Simulation summary

r²SCAN+rVV10//rev-vdW-DF2 predicts that the reaction SiHI2* → SiI2* + H* on Mo(111) (remark: the same calculation in rev-vdW-DF2 missed its lab check; the path may rise further; only an estimate, as no saddle converged; further bonds break past the saddle) has an activation barrier from the adsorbed reactant of 0.00 eV.
r²SCAN on r²SCAN+rVV10 geometries predicts that a head-to-tail 90° (101) domain wall in tetragonal PbTiO3 containing a substitutional F_O defect (defect coordinates (0.5, 0.5, 0) referred to the nonpolar parent cell, charge q = +1, wall coverage of one defect per 89 Å²) (remark: not checked against measurements; the periodic cell distorts the wall's potential step; uncorrected for its images' field, which can attract the wall) has a binding energy to the wall (positive if they attract) of 0.228 eV and a size of its energy difference between the two domains of 0.010 eV.
r²SCAN + Boltzmann transport with a constant mean free path predicts that Ni4B3 in C2/c (r2SCAN structure, axes b < a < c) (remark: this method missed its lab check; a component's sign depends on the scattering that is assumed; the bands' parts of the mean Hall coefficient nearly cancel, so unequal scattering could change even its sign) has an ordinary weak-field Hall coefficient at 295 K (negative if electron-like) (averaged over directions) of 1.16 ×10⁻¹⁰ m³/C.
optB88-vdW//rev-vdW-DF2 predicts that the reaction Al(Me-amd)(CH3)* → Al(Me-amd)* + CH3* on Al-terminated θ-CuAl2(001) (Me-amd: N,N'-dimethylacetamidinate) (remark: this method puts whole depositions too far uphill) has a reaction energy (each species adsorbed separately) of 0.41 eV.
PBEsol ΔSCF on r²SCAN geometries predicts that a S atom occupying an O lattice site paired with a native Zn interstitial in wurtzite ZnO in P63mc, #186 (charge +2, atom: O with 5 Zn at 2.01 to 2.13 Å, 2.0 Å from the defect) (remark: such values missed their lab check) has a core-level O 1s binding-energy shift (relative to the perfect crystal) of 1.10 eV.
BEEF-vdW on rev-vdW-DF2 geometries gives an ordered monolayer of the phosphonic acid C12H27O3P (R-PO(OH)2 → RPO3* + H2, R = dodecyl) on clean Co(0001) (remark: not checked against measurements; a small difference, which magnifies errors) a reaction energy per added molecule (on going from 3.17 to 3.81 per nm², negative if favourable) of -0.1 eV and a reaction energy per added molecule (on going from 3.81 to 4.76 per nm², negative if favourable) of -3.1 eV.
r²SCAN+rVV10 gives tetragonal (P42/nmc) Hf0.5Zr0.5O2:Mg with Mg at a cation-site fraction of 3.12% and compensating V_O at an O-site fraction of 1.56% (in-plane lattice fixed to the polar phase's (001) plane at -1% biaxial strain, most stable orientation of this phase, one Zr16Hf15MgO63 special quasirandom structure) an effective coordination number of Mg of 5.1, a mean bond length of Mg of 2.093 Å, an effective coordination number of Hf of 6.6, a mean bond length of Hf of 2.130 Å, an effective coordination number of Zr of 6.7 and a mean bond length of Zr of 2.150 Å.
r²SCAN+rVV10 with HSE06 band edges gives an interstitial H atom in monoclinic As2Se3 in P21/c, #14 (dopant-favourable growth limit, μ_H − μ_H(elemental) = -0.71 eV) (remark: a lower state may be missing; not checked against measurements) a formation energy with Fermi level at valence band top (charge +1) of 0.48 eV, a formation energy with Fermi level at valence band top (charge 0) of 1.82 eV, a formation energy with Fermi level at valence band top (charge -1) of 2.63 eV and a formation energy with Fermi level in mid gap of 1.48 eV.
harmonic transition-state theory on rev-vdW-DF2 gives the reaction Si(CH3)3(N(C(CH3)(NCH(CH3)2))(CH(CH3)2))* → iPr-amd* + Si(CH3)3* on Cu(111) (iPr-amd: N,N'-diisopropylacetamidinate) (remark: this method missed its lab check on barriers; the surface itself rearranges) a log10 of the forward rate constant in s⁻¹ (200 °C) of -5.7, a log10 of the forward rate constant in s⁻¹ (300 °C) of -2.9, a log10 of the forward rate constant in s⁻¹ (400 °C) of -0.9, a log10 of the backward rate constant in s⁻¹ (300 °C, per site at unit coverages) of -4.9 and a log10 of the reaction probability per collision from the gas (300 °C) of -13.6.
r²SCAN+rVV10 gives polar orthorhombic (Pca21) Hf0.5Zr0.5O2 with Ba on 3.12% of the cation sites and compensating vacancies on 1.56% of the O sites ((001) film at -1% biaxial strain, one quasi-random Zr16Hf15BaO63 cell) an effective coordination number of Ba of 7.0, a mean bond length of Ba of 2.588 Å, an effective coordination number of Hf of 6.7, a mean bond length of Hf of 2.122 Å, an effective coordination number of Zr of 6.6 and a mean bond length of Zr of 2.136 Å.
rev-vdW-DF2//r²SCAN+rVV10 predicts that the reaction Mo(C6H6)2 → Mo(C6H6)* + C6H6 on OH-terminated amorphous SiO2 (4.1 OH nm⁻²) (supercell area of 1.45 nm²) (remark: not checked against measurements; a structure isn't fully relaxed; one patch of a glass that a learned potential made; the slab has a lower form) has a reaction energy (from the separated reactants to the separated products) of 2.28 eV.
ωB97M-V//ωB97X-D3(BJ) gives cleavage of the Rh(CO)–H bond in gas-phase RhH(CO) (remark: not checked against measurements) a bond dissociation energy at 0 K of 2.64 eV.
HSE06 on r²SCAN geometries gives an O atom (bonded to 3 In and 1 Zn; to 3 In without the defect; 2.22 Å from the defect) at an O vacancy holding one H (charge +1; as H on metal; the missing O was bonded to 1 In and 3 Zn; nearest metals Zn at 2.0 Å, Zn at 2.1 Å, Zn at 2.4 Å, In at 2.5 Å and In at 3.0 Å) in amorphous mixed oxide of indium, gallium and zinc in the atomic proportions 3:1:1 (remark: such values missed their lab check; a learned potential made the glass) a quadrupole coupling C_Q of ¹⁷O of 2.68 MHz.
LAK on r²SCAN geometries gives an O atom (bonded to 3 In and 1 Zn; 3.21 Å from the defect) at interstitial H (charge +1; as a hydroxyl; nearest metals Zn at 2.4 Å, In at 2.5 Å, In at 2.7 Å, Ga at 3.0 Å and In at 3.0 Å) in amorphous mixed oxide of indium, gallium and zinc in the atomic proportions 3:1:2 (remark: such values missed their lab check; a learned potential made the glass) a quadrupole coupling C_Q of ¹⁷O of 2.72 MHz.
r²SCAN on r²SCAN+rVV10 geometries gives the reaction Si-N + H2 → Si-H + H-N of one molecule with one Si-N bond in amorphous SiBCN network in which 8% of the atoms are hydrogen (simulation cell Si28B24N54C8H10) (single bond of length 1.86 Å chosen for a low saddle-point energy, nearest neighbours 3 N and 1 C for the attacked Si and 3 Si for the leaving N, angles to the bond at the latter 107° and 119°) (remark: barely checked against measurements; the glass is a bond-switching model; this glass's gap and easiest reactions may be those of defects; probably about 0.2 eV too low, to judge by coupled cluster on molecules) a transition-state energy (relative to the free gas and the empty glass) of 1.07 eV and an activation barrier (from the molecule's lowest state beside the bond) of 0.97 eV.
ωB97M-V//ωB97X-D3(BJ) gives gaseous WCl2(NH2)⁺ (cation of: amidodichlorotungsten) (remark: a ground state's spin is unsure) a ground-state spin multiplicity of 3.
HSE06 on r²SCAN geometries gives an O atom (bonded to 1 In and 2 Zn; 2.24 Å from the defect) at interstitial H (charge -1; as a hydroxyl; nearest metals Ga at 2.3 Å, Zn at 2.4 Å, In at 2.6 Å, Zn at 2.9 Å and In at 3.0 Å) in low-density a-InGaZnO4 model with ρ = 4.75 g·cm⁻³ (remark: such values missed their lab check; a learned potential made the glass; metals trap two of the electrons, and in HSE06 such forms are almost never as stable as charge +1) a quadrupole coupling C_Q of ¹⁷O of 4.64 MHz.
PBE0-D3(BJ) predicts that the gas-phase reaction Zn(iBu)Cl → ZnCl + iBu has a Zn-C distance to the leaving ligand in the reactant of 1.929 Å, a total Wiberg-Mayer bond order to the leaving ligand of 0.65, a relaxed force constant of the bond that breaks of 222 N/m, a Bader charge on the leaving ligand in the reactant of -0.29 e and an electronic dissociation energy to unrelaxed fragments of 330 kJ/mol.
r²SCAN-D4/SMD//B3LYP-D4 gives the aqueous cleavage of the Si-O bond of SiF2-O in the ring SiF2O(SiH2O)4 (a cluster model of SiO2) by water (3 further explicit waters, in pure water, associative path) (remark: this method missed its lab check) a Gibbs energy barrier at 25 °C (largest rise from the reactants or any minimum reached first) of 38.6 kJ/mol and a log10 of the Eyring rate per bond in s⁻¹ (25 °C, in pure water) of 6.0.
LAK predicts that single missing O atom in a stack of amorphous Al2O3 between two TiN(001) electrodes with 5.2 further O atoms per nm² (N = 8.6×10¹³ cm⁻², 2.1 Å from the electrode's outermost plane at interface 2, site with 1 Al and 1 Ti bonds) (remark: one site in one model; not checked against measurements) has a formation energy at the electrode's Fermi level (against O2 molecules) of 5.42 eV, a scavenging energy to move this site's O into the electrode (negative if favourable) (between the electrode's inner atoms) of 7.13 eV and a scavenging energy to move this site's O into the electrode (negative if favourable) (in a vacancy of N that the electrode already has) of 0.68 eV.
r²SCAN+rVV10 gives the reaction Ge2H6 → GeH2(GeH3)* + H* (opening one of the surface's Si-Si bonds) on Si(100)-2×1:H, with a single H on every dimer atom (supercell area of 1.18 nm²) a Ge-Si distance at the transition state (a bond that the reaction forms) of 2.77 Å, a H-Si distance at the transition state (a bond that the reaction forms) of 2.22 Å, a Ge-H distance at the transition state (a bond that the reaction breaks) of 1.85 Å, a Si-Si distance at the transition state (a bond that the reaction breaks) of 3.09 Å, a lower bound on the transition state's imaginary frequency of 908 cm-1 and a zero-point correction to the transition-state energy (relative to the separated reactants) of -0.05 eV.
scalar-relativistic PBE0 predicts that a free pair of neutral neon and lanthanum atoms (lowest-energy electronic solution found, vs. two non-interacting atoms) (remark: not checked against measurements) has an interaction energy (0.5 Å apart) of 1048.9 eV, an interaction energy (0.6 Å apart) of 614.4 eV, an interaction energy (0.7 Å apart) of 374.5 eV, an interaction energy (0.8 Å apart) of 226.5 eV, an interaction energy (0.9 Å apart) of 138.7 eV and an interaction energy (1 Å apart) of 87.58 eV.
PBE0-D3(BJ)/SMD//B3LYP-D4 gives the aq. reaction producing SiH3(NH2) + SiF(OH)3 from H2O + SiF(OH)2(NHSiH3) (1 mol dm⁻³ in pure water, undissociated forms, no explicit solvent) (remark: checked against only a few measurements) a Gibbs energy of reaction at 25 °C of -33.5 kJ/mol.
r²SCAN+rVV10//rev-vdW-DF2 gives the CH3 adlayer on the Al-terminated RuAl(100) surface (A = 1.07 nm²) (remark: not checked against measurements; at best metastable in rev-vdW-DF2; a forced packing, past saturation) a mean adsorption energy per adsorbate (negative if bound) (13.0 per nm²) of -0.93 eV.